At the r²SCAN+rVV10 level, the (100) face of tetragonal CaPdAuGa₂ in P4/nmm (6.3 Å thick film) shows a specific surface energy of 1.22 J/m². At the HSE06 level, the (100) surface of ZrCoCu2 in I4/mmm (7.2 Å film) (remark: doubtful: it includes the strain energy of another functional's geometry) shows a specific surface energy of 2.10 J/m². At the HSE06 level, the (112̄0) face of rhombohedral La₅NS₄ in R3̄m (6.0 Å thick film) (remark: doubtful: it includes the strain energy of another functional's geometry) shows a specific surface energy of 1.04 J/m². At the r²SCAN+SOC level, the (110) face of tetragonal Ta₃Ru₄Al in P4/mmm (4.3 Å thick film) (remark: doubtful: it includes the strain energy of another functional's geometry) shows a specific surface energy of 2.41 J/m². At the LDA level, the (112̄0) face of delafossite ScCuO₂ in R3̄m (4.8 Å thick film) (remark: doubtful: it includes the strain energy of another functional's geometry) shows a specific surface energy of 1.47 J/m². According to PET-MAD-S 1.6 (machine-learned potential), the (112̄0) face of rhombohedral ordered In₀.₄Al₀.₆P₀.₈Sb₀.₂ in R3m (8.2 Å thick film) has a specific surface energy of 0.71 J/m². At the PBEsol level, the (100) surface of Ag2ClBr in Fmm2 (11.2 Å film) shows a specific surface energy of 0.08 J/m². At the r²SCAN+SOC level, the (110) surface of LaYAgZn in F-43m (7.7 Å film) (remark: doubtful: it includes the strain energy of another functional's geometry) shows a specific surface energy of 0.95 J/m². At the MS1 level, the (100) face of tetragonal Sc₃Pd₂ in P4/mbm (3.6 Å thick film) (remark: doubtful: it includes the strain energy of another functional's geometry) shows a specific surface energy of 1.54 J/m². At the HSE06 level, the (101) face of tetragonal Pt₄AuCu in P4/mmm (10.7 Å thick film) (remark: doubtful: it includes the strain energy of another functional's geometry) shows a specific surface energy of 1.58 J/m². At the HSE06 level, the (110) face of tetragonal VIr₂Zn in P4/mmm (5.9 Å thick film) (remark: doubtful: it includes the strain energy of another functional's geometry) shows a specific surface energy of 2.69 J/m². At the BEEF-vdW level, the (110) face of tetragonal Zr₄AgZn in P4/mmm (4.6 Å thick film) (remark: doubtful: it includes the strain energy of another functional's geometry) shows a specific surface energy of 1.62 J/m². According to HSE06, the (112̄0) face of hexagonal MoNiCu in P6̄m2 (6.1 Å thick film) (remark: doubtful: it includes the strain energy of another functional's geometry) has a specific surface energy of 2.63 J/m². According to r²SCAN, the (001) face of tetragonal Ga₂Al in P4/mmm (6.1 Å thick film) has a specific surface energy of 0.67 J/m². At the PET-MAD-S 1.6 (machine-learned potential) level, the (001) face of tetragonal YGe in I4₁/amd (21.3 Å thick film) shows a specific surface energy of 1.02 J/m². According to LDA, the (110) surface of Cs2ZrCl4Br2 in C2/m (12.7 Å film) (remark: doubtful: it includes the strain energy of another functional's geometry) has a specific surface energy of 0.16 J/m². At the PET-OMat-S (machine-learned potential) level, the (010) face of orthorhombic In₂AlSb₃ in Imm2 (6.8 Å thick film) shows a specific surface energy of 0.38 J/m². At the PBEsol level, the (0001) face of hexagonal Au₃Ag in P6₃/mmc (4.8 Å thick film) shows a specific surface energy of 0.91 J/m². According to HSE06, the (101̄0) face of hexagonal ScNi₂Sb in P6₃/mmc (10.9 Å thick film) (remark: doubtful: it includes the strain energy of another functional's geometry) has a specific surface energy of 1.81 J/m². According to PBEsol, the (110) face of tetragonal Al₂CO in I4̄2d (4.7 Å thick film) has a specific surface energy of 2.08 J/m². At the AM05 level, the (112̄0) face of rhombohedral ordered Mg₀.₅Cd₀.₅S₀.₅Te₀.₅ in R3m (6.5 Å thick film) (remark: doubtful: it includes the strain energy of another functional's geometry) shows a specific surface energy of 0.35 J/m². At the r²SCAN+SOC level, the (101̄0) face of hexagonal Hf₃Ti₂In₃ in P6₃/mcm (14.2 Å thick film) (remark: doubtful: it includes the strain energy of another functional's geometry) shows a specific surface energy of 1.69 J/m². At the PBEsol level, the (100) face of tetragonal TaRuRhGa in I4̄m2 (10.3 Å thick film) shows a specific surface energy of 2.65 J/m². At the HSE06 level, the (100) surface of ScAlO3 perovskite in Pnma (10.4 Å film) shows a specific surface energy of 1.70 J/m².